| compound | symmetry | system | method | remark | result |
|---|---|---|---|---|---|
| Si-doped monoclinic Hf₀.₇₅Zr₀.₂₅O₂ (P21/c) with 3.12% of cation sites substituted | - | stress-free, one quasi-random Hf23Zr8SiO64 cell | r²SCAN+rVV10 | not checked against measurements | energy relative to the polar orthorhombic Pca2_1 phase -39.2 meV per formula unit |
| monoclinic HfO2 | P21/c | Ti on Hf's site next to Zr on Hf's site, charge -1, spin 1/2, about C1 symmetry, nucleus: Hf with 7 O at 2.05 to 2.25 Å, 3.41 Å from the atom with the most spin | DD-PBE0 on HSE06 geometries | hardly checked against measurements for such a metal; the isotropic part lacks core polarization | ¹⁷⁷Hf Fermi contact hyperfine interaction 7.50 MHz; ¹⁷⁷Hf dipolar HFC A_dip (A∥ = A_iso + 2A_dip) 0.18 MHz |
| a bilayer of GaSe-type GaInS2 (S-In-Ga-S from the bottom) on GaSe-type GaInS2 (S-Ga-In-S from the bottom) in AbbA AbbA stacking | - | sites lettered from the bottom, anions in capitals | DFT-LDA | not checked against measurements | energy difference ΔE from the AbbA BccB stacking order 57.79 meV per unit cell; interlayer separation measured between the facing planes of atoms 3.596 Å |
| interstitially incorporated Ge in amorphous Ni₆₀Nb₄₀ | - | relaxed from the largest voids, mean over sites | RPBE on r²SCAN geometries | the same calculation in r2SCAN missed its lab check; a learned potential made the glass; single hops understate the barrier to diffusion | lowest barrier for a single hop 1.16 eV |
| short-circuited Rh(111)/wurtzite Ga₀.₆₇Sc₀.₃₃N(0001)/Rh(111) capacitor | - | 8 cation planes thick, ordered alloy with zigzag chains of the rarer cation, fcc Rh strained to fit the film, abrupt single-domain model, planes counted from the interface that the polarization points away from | r²SCAN+rVV10 | not checked against measurements | out-of-plane polar cation–anion displacement δ_z in cation plane 1 0.57 Å; out-of-plane polar cation–anion displacement δ_z in cation plane 2 0.59 Å; out-of-plane polar cation–anion displacement δ_z in cation plane 3 0.59 Å; out-of-plane polar cation–anion displacement δ_z in cation plane 4 0.59 Å; out-of-plane polar cation–anion displacement δ_z in cation plane 5 0.59 Å; out-of-plane polar cation–anion displacement δ_z in cation plane 6 0.59 Å |
| gallium zinc oxide (amorphous, 1 Ga per 2 Zn) | - | Zn atom (bonded to 5 O; 3.74 Å from the defect) at an O vacancy holding one H (charge -1; as H on metal; the missing O was bonded to 1 Ga and 3 Zn; nearest metals Zn at 1.7 Å, Ga at 1.9 Å, Zn at 1.9 Å, Zn at 2.0 Å and Zn at 3.5 Å) | HSE06 on r²SCAN geometries | such values missed their lab check; a learned potential made the glass; it may ionize in a larger cell; metals trap two of the electrons, and in HSE06 such forms are almost never as stable as charge +1 | ⁶⁷Zn C_Q 32.7 MHz |
| beta-Si₃N₄ | - | vacancy on the Si sublattice neighboring a H interstitial defect, net spin 1 μB at charge -2 and 0 μB at charge -3 | DD-r²SCAN | one charge is never the lowest (negative U); such values missed their lab check | ΔE_rel at q = -2, initial geometry q = -3 0.84 eV; HR factor, q = -2, starting at the q = -3 geometry 12; 1D effective phonon energy ħΩ, charge -2, -2/-3 CCD 59 meV; ΔE_rel at q = -3, initial geometry q = -2 0.98 eV; HR factor, q = -3, starting at the q = -2 geometry 14; 1D effective phonon energy ħΩ, charge -3, -2/-3 CCD 63 meV |
| H₂* → 2 H* on the (111) facet of NiSi₂, Si-terminated and precovered with 9.5 Cl per nm² | - | 1.15 nm² cell | optB88-vdW//rev-vdW-DF2 | the same calculation in rev-vdW-DF2 missed its lab check on clean surfaces' barriers; the surface itself rearranges; DFT didn't follow the whole path | E_a from the adsorbed reactant 1.10 eV; transition-state energy relative to the separately adsorbed products 1.24 eV; energy of the activated complex relative to the reactant in the gas phase 1.03 eV; coverage-induced shift of the transition-state energy from its clean-surface value, both relative to the gas phase 0.26 eV |
| low-cristobalite SiO₂(101) carrying 4.9 single silanol (≡Si–OH) sites per nm² | - | etch step (*O)3SiF + HF(g) + H2O(g) → (*O)2SiF2 + *OH + H2O(g) (HF breaking the Si-O back bond, with H2O as the proton's relay; biaxially strained by -2%), 1.57 nm² cell | r²SCAN+rVV10 | - | zero-point energy term ΔZPE in the reaction barrier from the adsorbed state -0.04 eV; transition-state ZPVE relative to that of the separated reactants 0.15 eV; zero-point correction ΔE_ZPE to the adsorption energy of the co-adsorbed reactant pair 0.18 eV; ZPE correction to the reaction energy (separated reactants → separated products) 0.10 eV |
| H-decorated O vacancy near the interface of amorphous HfO₂ on amorphous Al₂O₃ | - | 5.0 Å into the amorphous Al2O3 from interface 1 | r2SCAN meta-GGA | one site in one model; shallow levels aren't counted; the passivant doesn't stay bonded at the defect; includes a wider rearrangement of the stack; its depth differs with its charge | thermodynamically stable charge state with E_F at the valence band maximum of amorphous HfO₂ 3 e; stable charge state at the CBM of amorphous HfO₂ -1 e |
| Mo | Im-3m | cleavage through a sheet of Si on Mo sites in the (100) plane, 2.52 Si per nm² or 1 per 4 primitive cells of the plane, neutral cell, cut between atomic planes 1.58 Å apart | RPBE on rescaled r²SCAN geometries | the same calculation in r2SCAN missed its lab check; may be of another magnetic state | change in relaxed cleavage energy per silicon atom (energy of segregation from the crystal to the cleaved surface, negative means embrittlement) -1.23 eV; relative change in relaxed work of separation with respect to the pure crystal -8.2 % |
| bare α-Al₂O₃ (0001) substrate | - | O atom (bonded to C, and to Al of the surface) of intact adsorbed COS, coverage 0.73 per nm² | PBEsol ΔSCF on r²SCAN+rVV10 geometries | its lab check passed, but had no case like this | binding energy E_b of the oxygen 1s level with respect to the vacuum level of the surface without adsorbates (calibrated to one measured line) 537.96 eV; O 1s relative binding energy (substrate line set to zero) 2.50 eV |